First-principles data

Calculations on an O atom (bonded to 2 In, 1 Ga and 1 Zn at 1.88 to 2.23 Å) in InGaZnO$_{4}$ with an amorphous structure (pristine, quenched model 2) with r²SCAN with semicore states (remark: such values missed their lab check; a learned potential made the glass) yield a ¹⁷O quadrupolar coupling constant C_Q of -2.20 MHz.